Computed values

α-cristobalite SiO2(101) at 4.9 OCH3/nm², etch step (*O)3Si(OCH3) + H2O(g) → (*O)2Si(OCH3)(OH) + *OH (H2O breaking the Si-O back bond), A_cell = 1.63 nm²
functional: rev-vdW-DF2//r2SCAN+rVV10
remark: not checked against measurements
adsorption energy E_ads before reaction (negative = exothermic): -0.39 eV
product energy relative to the separated reactants: 0.24 eV
reaction energy E_rxn of product formation at the best site located, referenced to infinitely separated reactants: 0.09 eV

fluorinated m-ZrO2(-111) with 18.0 F/nm², ligand transfer F* + BCl3 → Cl* + BFCl2, which hands Cl to a top Zr atom (originally bonded to 5 F and 3 O; already with 1 Cl in place of as many F), 1.33 nm² slab cell
functional: HSE06-D3(BJ)//r2SCAN+rVV10
remark: not checked against measurements; the starting surface has a lower form; the surface is metastable, as it has a lower form
E_ads before reaction (negative = bound): -0.52 eV
energy of the separated products relative to the separated reactants, in the most stable surface configuration found: -0.23 eV

β-Si3N4(0001) with 6.0 NH2 and 6.0 NH per nm², etch step (*N)2(*NH)Si(OCH3) + HCl(g) → (*N)2SiCl(OCH3)···*NH2 (HCl adding across the Si-N back bond (to *NH)), 1.50 nm² cell
functional: HSE06-D3(BJ)//r2SCAN+rVV10 with a CCSD(T) cluster correction
remark: not checked against measurements; a proton is already shared or passed in the adsorbed state
adsorption energy E_ads before reaction (negative = exothermic): -0.93 eV

H:Si(100)-2×1 with both atoms of every dimer singly terminated, reaction Si-H* + PCl3 → Si-PCl2* + HCl (ligand exchange on a hydrogen-ended surface), A_cell = 1.18 nm²
functional: HSE06-D3(BJ)//r2SCAN+rVV10 with a ωB97M-V cluster correction
remark: not checked against measurements
adsorption energy E_ads of the reactant (negative = exothermic): -0.40 eV
final-state energy with the by-product desorbed, referenced to the isolated reactants: -0.25 eV
pre-desorption reaction energy E_rxn (vs. separated reactants): -0.44 eV
gaseous product desorption energy: 0.18 eV

bare GaAs(001)-c(4×4) (β structure), reaction Bi(CH3)3(g) → Bi(CH3)2* + CH3* (dissociative adsorption) at the two atoms of one dimer (bare As and bare As), central dimer of the block, 1.28 nm² surface cell
functional: RPBE//r2SCAN+rVV10
remark: not checked against measurements
E_ads before reaction (negative = bound): 0.17 eV
reaction energy from separated reactants to product: 0.19 eV

clean GaSb(110) surface, etch step CH2F2(g) → CH2F (on 1 Sb) + F (on 1 Ga) (CH2F2 breaking its C-F bond), A_cell = 1.58 nm²
functional: RPBE//r2SCAN+rVV10
remark: not checked against measurements
adsorption energy E_ads before reaction (negative = exothermic): 0.11 eV
product energy relative to the separated reactants: -0.28 eV

bare Ti(0001), reaction N2H4 → NH2* + NH2* (dissociative adsorption), 1.19 nm² cell
functional: r2SCAN+rVV10
remark: not checked against measurements; r2SCAN+rVV10's magnetism here may be an artefact
E_ads before reaction (negative = bound): -1.40 eV
reaction energy from separated reactants to product: -5.46 eV

H-saturated Ge(100)-(2×1) dimer surface, one H per dimer atom, reaction Ge-H* + Ta(NMe2)5 → Ge-Ta(NMe2)4* + HNMe2 (ligand exchange on a hydrogen-ended surface), in-plane supercell area 1.28 nm²
functional: ωB97M-V//r2SCAN+rVV10
remark: not checked against measurements
E_ads before reaction (negative = bound): -0.99 eV
energy change on going from the separated reactants to the separated products: -0.73 eV

chlorinated monoclinic HfO2(-111) surface at a Cl coverage of 9.2 nm⁻², ligand transfer Cl* + Ga(CH3)3 → CH3* + GaCl(CH3)2, which hands CH3 to a top Hf atom (originally bonded to 4 O and 3 Cl), 1.31 nm² slab cell
functional: r2SCAN+rVV10
remark: not checked against measurements; includes the strain of a crowded layer
E_ads before reaction (negative = bound): -0.50 eV

adsorbate-free α-Al2O3(1-102), etch step CF3I(g) → CF3 (on 1 Al and 1 O) + I (on 2 Al) (CF3I breaking its C-I bond), A_cell = 1.22 nm²
functional: RPBE//r2SCAN+rVV10
remark: not checked against measurements
adsorption energy E_ads before reaction (negative = exothermic): 0.20 eV
product energy relative to the separated reactants: -0.74 eV

hydroxylated rutile SnO2(110) with 4.7 on-top OH and 4.7 bridging OH per square nanometre, reaction O-H* + InMe2(dmp) → O-InMe(dmp)* + CH4 (first ligand exchange; dmp = 3-dimethylaminopropyl), in-plane supercell area 1.29 nm²
functional: RPBE//r2SCAN+rVV10
remark: not checked against measurements; sensitive to the slab's thickness
E_ads before reaction (negative = bound): 0.42 eV

β-ZrF4 (100) surface, ligand transfer F* + CH3COOH → CH3COO* + HF, which hands CH3COO to a top Zr atom (originally bonded to 6 F), 1.54 nm² slab cell
functional: rev-vdW-DF2//r2SCAN+rVV10
remark: not checked against measurements
E_ads before reaction (negative = bound): -1.48 eV
energy of the adsorbed product state with respect to the separated reactants: -0.49 eV
energy of the separated products relative to the separated reactants, in the most stable surface configuration found: -0.52 eV

bare 4H-SiC(11-20), etch step CH2F2(g) → CH2 (on 1 Si) + 2 F (each on 1 Si) (CH2F2 breaking its C-F bond), 1.07 nm² slab cell
functional: RPBE//r2SCAN+rVV10
remark: not checked against measurements
E_ads before reaction (negative = bound): 0.04 eV

otherwise clean AlN(11-20), reaction NH3(g) + Cl* → NH2* + HCl(g) (exchange with a surface group; the molecule's H atom bonds to the surface group's Cl atom, and the rest of the molecule stays on the surface) at a surface Al atom, a neighbouring N bears H, 1.07 nm² cell
functional: RPBE//r2SCAN+rVV10
remark: not checked against measurements
adsorption energy E_ads of the reactant (negative = exothermic): -1.24 eV
final-state energy with the by-product desorbed, referenced to the isolated reactants: 0.96 eV

clean InN(000-1) surface with indium adatoms in a (2×2) arrangement, reaction Al(CH3)3(g) → Al(CH3)2* + CH3* (dissociative adsorption; Al(CH3)2 goes to the N rest atom and CH3 to the In adatom) at an adatom and the nearest rest atom (bare In and bare N), in-plane supercell area 1.30 nm²
functional: HSE06-D3(BJ)//r2SCAN+rVV10
remark: not checked against measurements
E_ads before reaction (negative = bound): -3.29 eV
reaction energy from separated reactants to product: -4.04 eV

bare Cu2O(111), reaction ZnEt2 → ZnEt* + Et* (dissociative adsorption), 1.24 nm² cell
functional: HSE06-D3(BJ)//r2SCAN+rVV10
remark: not checked against measurements; includes a rearrangement of the surface; the reference surface relaxed to a lower form
adsorption energy E_ads of the reactant (negative = exothermic): -2.03 eV